| Crystal | Symmetry | Case | Theory | Remark | Result |
|---|---|---|---|---|---|
| L12 NbRu3 | - | manganese atom occupying a niobium lattice site, site fraction 1/8 | DFT-PBEsol | - | electronic density of states near the Fermi level (within about 0.4 eV) 1.057 states/eV per atom; spin polarisation in the vicinity of the Fermi level 0.85 %; maximum spin magnetic moment on a single atom 0.860 Bohr magnetons |
| Mn2Ge | - | (10-10) film, about 14 Å thick, with Ni for the outermost Mn | BEEF-vdW | - | net spin moment 1.3 μB per atom |
| Co8Fe4Si3Ge | P4/mmm | - | MS-PBEl | doubtful: it includes the strain energy of another functional's geometry | enthalpy of formation -0.4 eV atom⁻¹ |
| PdCu3 | P63/mmc | (0001) surface, 8.4 Å film | r²SCAN+D3(BJ) | doubtful | electronic density of states near the Fermi level (within about 0.2 eV) 0.333 states/eV per atom |
| orthorhombic IrO8Ti2W | Cmm2 | neutral oxygen vacancy (site 3 of 4), 24-atom cell, chemical potentials of the pure elements | DFT (r2SCAN) | - | ΔE_f 4.3 eV |
| VW2GeSi5 | I4mm | (110) surface, 9.0 Å film | hybrid DFT (HSE06) | - | work function φ 4.3 eV |
| tetragonal Au7Mn | I4/mmm | - | SOGGA | - | electronic density of states near the Fermi level (within about 0.4 eV) 0.406 states/eV per atom; maximum spin magnetic moment on a single atom 4.085 Bohr magnetons |
| tetragonal HfMgZr6 | P4/mmm | neutral antisite magnesium on the zirconium sublattice (next to 4 Hf and 8 Zr), 32-atom cell, chemical potentials of the pure elements | PET-OMat-S (machine-learned potential) | - | ΔE_f 0.3 eV |
| orthorhombic RuV2 | Cmcm | - | MACE-MPA-0 (machine-learned potential) | - | enthalpy of formation -0.3 eV atom⁻¹ |
| monoclinic Al5Cu7Zr | Cm | zinc atom occupying an aluminum lattice site (next to 5 Al, 8 Cu and 1 Zr), site fraction 1/10 | hybrid DFT (HSE06) | - | substitution energy 0.5 eV |
| tetragonal Ag2Bi2Sr | P4/nmm | (100) facet, 7.1 Å thick | DFT (r2SCAN) | - | E_surf 0.5 J m⁻² |
| monoclinic BiSb3Se6 | P2_1/m | sulfur atom occupying a selenium lattice site (site 4 of 6), site fraction 1/24 | DFT (r2SCAN) | - | substitution energy -0.1 eV |
| monoclinic ordered Hf0.25Ti0.75MoC2 | P2/m | neutral antisite hafnium on the titanium sublattice (site 2 of 2), calculated in a cell of 32 atoms | r²SCAN-L | - | electronic density of states near the Fermi level (within about 0.4 eV) 0.337 states/eV per atom |
| orthorhombic FeGeMn | Pmmn | - | hybrid DFT (HSE06) | - | electronic density of states near the Fermi level (within about 0.2 eV) 0.387 states/eV per atom; spin polarisation in the vicinity of the Fermi level -12.28 %; maximum spin magnetic moment on a single atom 3.812 Bohr magnetons |
| trigonal S5Se3TaW3 | P3m1 | antimony atom occupying a tungsten lattice site (site 1 of 3), site fraction 1/9 | r²SCAN+D3(BJ) | - | a 3.312 Å; unit cell dimension c 25.02 Å; ⟨d_NN⟩ (dopant site, 6-fold coordination) 2.619 Å; change in cell volume per atom 2.834 % |
| monoclinic ordered Ba0.2Ca0.8Te | C2/m | (110) facet, 8.6 Å thick | HSE12s | - | ionization energy 5.2 eV |
| orthorhombic AuHf4Zn3 | Pmm2 | scandium atom occupying a hafnium lattice site (next to 2 Au, 6 Hf and 5 Zn), site fraction 1/16 | DFT-PBEsol | - | substitution energy -0.3 eV |
| ZrTi2Mn | P4/mmm | (110) surface, 8.5 Å film | DFT (r2SCAN) | - | work function φ 4.1 eV |
| tetragonal Ag2MnS4Si | I-42m | - | DFT (r2SCAN) | doubtful: two programs disagree under PBEsol | electron effective mass m* 0.79 m₀ |
| hexagonal Al3Mg3Zn | P6_3/m | (10-11) facet, 7.7 Å thick | vdW-DF2 | doubtful: it includes the strain energy of another functional's geometry | E_surf 0.5 J m⁻² |
| orthorhombic Mo4TaTi | Cmmm | - | r²SCAN+SOC | - | electronic density of states near the Fermi level (within about 0.2 eV) 0.565 states/eV per atom |
| tetragonal CGe4Si | I-4m2 | aluminum atom occupying a germanium lattice site (next to 2 C and 2 Ge), site fraction 1/20 | DFT-PBEsol | - | electronic density of states near the Fermi level (within about 0.4 eV) 0.150 states/eV per atom |
| trigonal ordered SnS1.5Se0.25Te0.25 | P3m1 | - | rVV10 | - | electronic density of states near the Fermi level (within about 0.4 eV) 0.211 states/eV per atom |
| SnAs | P63/mmc | (10-10) surface, 10.3 Å film | r²SCAN+D3(BJ) | - | work function φ 4.9 eV |
| tetragonal BiMgRb | P4/nmm | - | GW (G0W0 from r²SCAN) | - | computed maximum bandgap in the neighbourhood of the Fermi energy 0.863 eV; computed gap between the highest occupied and lowest unoccupied levels 0.863 eV |
| orthorhombic Mo6TaW5 | Immm | neutral tungsten vacancy (site 1 of 3), 24-atom cell, chemical potentials of the pure elements | DFT-PBEsol | - | ΔE_f 3.9 eV |
| orthorhombic C2F3La3O9Si | Amm2 | - | DFT-PBEsol | - | enthalpy of formation -2.9 eV atom⁻¹ |
| tetragonal Ru6TaW | P4/mmm | - | HISS | - | electronic density of states near the Fermi level (within about 0.4 eV) 0.762 states/eV per atom |
| hexagonal Ca2Cu3Ge | P6_3/mmc | gallium atom occupying a germanium lattice site, site fraction 1/6 | DFT (r2SCAN) | - | substitution energy 0.2 eV |
| monoclinic BRbS3 | P2_1/c | barium atom occupying a rubidium lattice site, site fraction 1/8 | hybrid DFT (HSE06) | - | computed maximum bandgap in the neighbourhood of the Fermi energy 1.733 eV; computed gap between the highest occupied and lowest unoccupied levels 1.733 eV; total spin moment m_s of the cell 1 Bohr magnetons; maximum spin magnetic moment on a single atom 0.272 Bohr magnetons |
| βII-Li2MnO4Si | - | - | PBEsol+SOC | - | maximum spin magnetic moment on a single atom 4.383 Bohr magnetons; maximum absolute site-resolved orbital moment m_orb 0.001 Bohr magnetons |
| orthorhombic GaO4Sb | Pnc2 | - | DFT (r2SCAN) | doubtful | hole effective mass m_h* harmonically averaged over directions 1.727 m₀ |